{"formula": "monoclinic zirconia", "sg": "P21/c, No. 14", "case": "F_i-Cl_O pair, charge -1, spin 1/2, on the O site with 3 Zr at a mean 2.09 Å, about C1 symmetry, nucleus: Zr with 6 O at 2.12 to 2.30 Å and 1 Cl at 2.48 Å, with the most spin", "xc": "hybrid DFT (HSE06)", "remark": "hardly checked against measurements for such a metal; the orbital term is left out, and may be large; the isotropic part lacks core polarization", "⁹¹Zr anisotropic hyperfine coupling constant b (A∥ = a + 2b) [MHz]": 11.7}
{"formula": "ZrSiO4", "sg": "I41/amd", "case": "Al on Si's site next to a vacancy of O, charge +2, spin 1/2, about C1 symmetry, nucleus: Zr with 8 O at 2.11 to 2.31 Å, 2.18 Å from the atom with the most spin", "xc": "DD-PBE0 on HSE06 geometries", "remark": "the isotropic part lacks core polarization", "⁹¹Zr anisotropic hyperfine coupling constant b (A∥ = a + 2b) [MHz]": -0.84}
{"formula": "ordered Hf0.5Zr0.5O2", "sg": "Pc, No. 7", "case": "Ti_Hf-C_O pair, polar orthorhombic phase, Hf and Zr in alternate (001) planes, charge +1, spin 1/2, on the O site with 2 Hf and 1 Zr at a mean 2.11 Å, about C1 symmetry, nucleus: Zr with 6 O at 2.03 to 2.28 Å and 1 C at 2.59 Å, 2.59 Å from the atom with the most spin", "xc": "DD-PBE0 on HSE06 geometries", "remark": "hardly checked against measurements for such a metal; this charge is never the stable one; the isotropic part lacks core polarization", "⁹¹Zr anisotropic hyperfine coupling constant b (A∥ = a + 2b) [MHz]": -9.59}